| Formula | Symmetry | Case | Theory | Remark | Result |
|---|---|---|---|---|---|
| Ga₇N₄P₃ | R3m, rhombohedral | - | r2SCAN | - | lattice constant a 3.469 angstrom; unit-cell parameter c 60.02 angstrom |
| Rh₆Zn₅B | Immm, orthorhombic | - | r2SCAN+SOC | - | formation enthalpy -0.4 eV per atom |
| geikielite (MgTiO3) | R-3 | Cu substituting for Ti, 25% Cu | PBEsol+DMFT | - | maximum long-time d-shell magnetic moment in the paramagnetic phase 0.450 μ_B; largest instantaneous d-shell magnetic moment 0.995 μ_B |
| Co₂Cu₂Al | R-3m, rhombohedral | - | PBEsol+DMFT | - | calculated energy band gap 0.0 eV |
| CrIrAl2 | Fm-3m | neutral Al vacancy, 32-atom cell | r2SCAN | - | DOS within ~0.4 eV of EF 0.216 states/eV per atom; spin polarization ratio near the Fermi energy 16.21 %; total magnetic moment per cell 25.05 μ_B; largest local magnetic moment (spin contribution) 3.188 μ_B |
| In₄Sn₄BiSb₃ | P3m1, trigonal | - | r2SCAN | - | DOS within ~0.4 eV of EF 0.383 states/eV per atom; ΔE_mix vs. P3m1 InSnSb and P3m1 InSnBi 2.014 meV per atom |
| ordered Sn₀.₅Si₃Ge₂.₅C | P1, triclinic | phosphorus atom occupying a germanium lattice site (site 1 of 5), substitution level 1/10 | r2SCAN+SOC | - | DOS within ~0.4 eV of EF 0.135 states/eV per atom |
| Cs₅AuP₂ | R-3m, rhombohedral | - | PBEsol | doubtful | εs 19 |
| ordered In₀.₂₅Al₀.₇₅P | Cm, monoclinic | (010) surface plane, thickness t = 5.9 Å | GW (G0W0 from PBEsol) | - | calculated energy band gap 2.5 eV |
| ordered In₀.₆₂₅Ga₀.₃₇₅Te₀.₅Se₀.₅ | Cm, monoclinic | neutral missing indium atom (site 5 of 5), supercell of 48 atoms | r2SCAN+D3(BJ) | - | mean radial displacement of the defect's first coordination shell (positive outward) 0.136 angstrom; largest atomic shift in the host crystal 0.520 angstrom |
| MgBeSe2 | I-42d | (110) surface, 8.0 Å film | HSE06 | - | surface energy σ 0.5 J m-2 |
| VNi | P4/nmm, tetragonal | (110) surface plane, thickness t = 10.4 Å | WC | - | work function Φ 4.5 eV |
| ordered In₀.₈Ga₀.₂As₀.₆Sb₀.₄ | Cm, monoclinic | (010) surface plane, thickness t = 8.7 Å | r2SCAN+SOC | doubtful: it includes the strain energy of another functional's geometry | surface energy σ 0.5 J m-2 |
| NbCo₅ | F-43m, cubic | neutral missing cobalt atom (6-fold site), supercell of 24 atoms | r2SCAN | - | DOS within ~0.4 eV of EF 1.022 states/eV per atom; spin polarization ratio near the Fermi energy -58.39 %; total magnetic moment per cell 27.11 μ_B; largest local magnetic moment (spin contribution) 1.775 μ_B |
| Ca₄TeSF₄ | Cmmm, orthorhombic | - | r2SCAN | - | transverse wave speed cT in a polycrystalline solid 2.738 km s⁻¹; Debye temperature ΘD from the average sound velocity 347.0 K |
| Pd₄Co₃CuO₈ | R-3m, rhombohedral | - | r2SCAN | - | density 7.881 g/cc; mean distance to the closest neighbouring atom 1.925 angstrom; lattice constant a 5.703 angstrom; unit-cell parameter c 17.82 angstrom; mean bond length at the Co site for 6-fold coordination 1.899 angstrom; mean bond length at the Cu site for 6-fold coordination 1.966 angstrom |